DFT results

Compound & Symmetry & System & Method & Remark & Axial ⁹¹Zr hyperfine coupling b (A∥ = a + 2b) [MHz] \\
\hline
monoclinic ZrO2 & No. 14 & N_{O}-Ti_{Zr} pair, charge +2, spin 1/2, on the O site with 3 Zr at a mean 2.09 Å, about C1 symmetry, nucleus: Zr with 6 O at 2.05 to 2.27 Å and 1 N at 2.37 Å, 2.37 Å from the atom with the most spin & r2SCAN on HSE06 geometries & hardly checked against measurements for such a metal; the isotropic part lacks core polarization; in a test radical the isotropic part was over 25% off the all-electron value & 0.44 \\